Calculated properties

* low-cristobalite SiO2(101) carrying 4.9 single silanol (≡Si–OH) sites per nm², etch step (*O)3Zr(OH) + HF(g) + H2O(g) → (*O)3ZrF + H2O(g) + H2O(g) (HF replacing OH, with H2O as the proton's relay; Zr in place of the reacting Si atom), 1.63 nm² cell: r2SCAN+rVV10 (remark: the saddle covers only a later part of the step; the saddle may be that of another motion) zero-point correction to the activation barrier (from the start of the path) -0.04 eV, ΔZPE (separated reactants → TS) 0.21 eV
* Si0.5Ge0.5(100)-(2×1), with one Cl on each dimer atom, etch step (*Si)2GeCl2 + Cl(g) → (*Si)GeCl3 + *Si• (Cl• breaking the Ge-Si back bond, from the Ge side; once the site has reacted with 1 Cl2), at a site where one Ge atom starts bonded to Cl at 2.14, Cl at 2.24, Si at 2.37, Si at 2.46 Å, 1.22 nm² cell: r2SCAN+rVV10 (remark: includes the strain of a crowded layer; its electronic state is in doubt; one random arrangement of the alloy; the etchant has already bound at the start; the saddle may be that of another motion) vibrational zero-point correction to ΔE‡, relative to the first structure on the path -0.01 eV
* hydroxylated monoclinic ZrO2(-111), with 4.5 bridging OH per nm², reaction O-Zr(NMe2)3* → O-Zr(NMe2)(NMeCH2)* + HNMe2 (hydrogen transfer between ligands; following O-H* + Zr(NMe2)4 → O-Zr(NMe2)3* + HNMe2; the grafted Zr is bonded to two O of the surface), 1.33 nm² cell: r2SCAN+rVV10 E_ZPE(TS) − E_ZPE(initial state) -0.12 eV, zero-point vibrational contribution to the energy of reaction to the separated products -0.03 eV
* 2×1-reconstructed clean Si(001), reaction PCl3(g) → PCl2* + Cl* (dissociative adsorption; the two halves go to opposite ends of two neighbouring dimers) at whichever two nearby dimer atoms give the lowest path (bare Si and bare Si), 2.36 nm² cell: r2SCAN+rVV10 ZPE(TS) − ZPE(adsorbed state) -0.02 eV, ZPE(TS) − ZPE(separated reactants) 0.02 eV, zero-point correction to E_ads before reaction 0.04 eV, change in zero-point energy from the separated reactants to the product 0.05 eV